Calculated properties

PBE0 predicts that PbSe (R-3m, No. 166) has a calculated VBM–CBM gap of 1.27 eV. Experimentally, PbSe (NaCl type, Fm-3m) has a band gap of 0.26 eV (at L).
r2SCAN gives NaAsS2 (Cc) a mean bond length at the As site for 3-fold coordination of 2.286 Å.
HSE06 gives Al2Si2O7 (C2/m, No. 12) a calculated VBM–CBM gap of 7.36 eV.
EAM (force field) gives TiTa2W3 (P4/mmm, No. 123) a compression modulus of 227 GPa.
r²SCAN+D3(BJ)-ATM gives CAsO3 (R-3m, No. 166) a ΔEf of -0.94 eV/atom.
PBEsol gives Ti5CuAl4 (P4/mmm, No. 123) a compression modulus of 124 GPa.
HSE06 gives BaAuSi (P63/mmc, No. 194) (remark: without LO-TO splitting) a highest-frequency Γ mode without LO–TO splitting of 257 cm^-1.
PET-MAD-S 1.6 (machine-learned potential) gives MgCdSSe (R3m) a ΔEf of -1.18 eV/atom.
HISS+SOC predicts that Cu3Ni3Sn2 (Fmmm, No. 69) (+3% equibiaxial strain in (100)) (remark: doubtful: it relaxed to a cell whose proportions differ from the given one's by over 8%) has a calculated VBM–CBM gap of 0.00 eV.
HSE06 predicts that V4InGa (C2/m, No. 12) has a ΔEf of -0.13 eV/atom.
LDA predicts that B4AsSb3 (R3m, No. 160) has an atomic volume of 16.4 Å^3/atom.
PBEsol gives In3Ga2AlP6 (P3m1) an elastic constant C13 of 38.93 GPa, an elastic constant C33 of 157.6 GPa, an elastic constant C44 of 31.02 GPa, a Poisson's ratio (Voigt–Reuss–Hill average) of 0.280, a hardness (Vickers, empirical estimate) of 5.760 GPa and a polycrystalline P-wave velocity of 5.430 km s⁻¹.
r2SCAN predicts that SrMg2P2 (P-3m1, No. 164) has an atomic volume of 23.2 Å^3/atom.
HSE06 gives Mg3Zn2Se2Te3 (Imm2, No. 44) (remark: doubtful) a harmonic average of the effective mass of holes over crystal directions of 0.431 m0.
HSE06 gives HfZr2MoN4 (Pmmm, No. 47) (remark: doubtful: it includes the strain energy of another functional's geometry) a ΔEf of -1.48 eV/atom.
PET-MAD-S 1.6 (machine-learned potential) predicts that B4 ZnO (+1.6% equibiaxial strain in (10-10), other strain components zero) has an E_strained − E_unstrained of 5.948 meV per atom and an avg. in-plane stress (+ = tension) of 4.901 GPa.
PET-MAD-S 1.6 (machine-learned potential) gives PdZr2 (I4/mcm) (remark: without LO-TO splitting) a highest-frequency Γ mode without LO–TO splitting of 214 cm^-1.
GFN1-xTB (tight binding) predicts that WPt8 (I4/mmm, No. 139) has a lowest Γ-point phonon frequency excluding acoustic modes (imaginary reported as negative) of 41.95 cm^-1.
HSE06 gives Ag2Zn (I4/mmm, No. 139) (-1.2% equibiaxial strain in (100)) an average DOS within approximately ±0.2 eV of the Fermi level of 0.244 states/eV per atom, a mean carrier speed at the Fermi energy of 13.29 10⁵ m/s and an avg. in-plane stress (+ = tension) of -0.658 GPa.
r²SCAN+rVV10 predicts that Pb5Se4Te (C2/m, No. 12) has a calculated VBM–CBM gap of 0.71 eV.
PBEsol predicts that AlNb4 (C2/m, No. 12) has a calculated VBM–CBM gap of 0.00 eV.
PBEsol predicts that Ta2NbWO6 (R3, No. 146) has an average DOS within approximately ±0.4 eV of the Fermi level of 0.573 states/eV per atom, an elastic constant C11 of 299.5 GPa, an elastic constant C12 of 256.4 GPa, an elastic constant C13 of 206.0 GPa, an elastic constant C33 of 500.4 GPa and an elastic constant C44 of 113.4 GPa.
LDA predicts that MnSeTe (P3m1, No. 156) has a magnetic moment of 0.99 μB per atom.
PBEsol predicts that YCuAl2 (Cmcm, No. 63) has a Debye temperature from elastic constants of 425.9 K.
r2SCAN predicts that CoPd7 (Fm-3m, No. 225) (remark: without LO-TO splitting) has a highest-frequency Γ mode without LO–TO splitting of 239 cm^-1.
MACE-MPA-0 (machine-learned potential) predicts that Ta5Ru3 (P4/mmm) (remark: without LO-TO splitting) has a highest-frequency Γ mode without LO–TO splitting of 178 cm^-1.
PBEsol gives Mg2Zn3S3Se2 (R3m, No. 160) (remark: without LO-TO splitting) a highest-frequency Γ mode without LO–TO splitting of 394 cm^-1.
r2SCAN predicts that TlGa3Al2As6 (P3m1, No. 156) (remark: doubtful: the gap is so narrow that the bands may be inverted) has a harmonic average of the effective mass of holes over crystal directions of 0.119 m0.
PBEsol gives pyrite-type GeN2 a lowest Γ-point phonon frequency excluding acoustic modes (imaginary reported as negative) of 215.9 cm^-1, a Tr(κL)/3 at 300 K of 71.34 W/m-K and an average lattice thermal conductivity of the isotopically pure crystal at 300 K of 79.21 W/m-K.
LDA predicts that BeAl2Te4 (I-4, No. 82) (remark: doubtful) has an effective mass of electrons of 1.53 m0.
HSEsol+SOC gives BaCaIr2Ge6 (Amm2, No. 38) (3 GPa) a calculated VBM–CBM gap of 0.00 eV.
MACE-MPA-0 (machine-learned potential) predicts that NiAl2 (Fm-3m, No. 225) has an atomic volume of 15.2 Å^3/atom.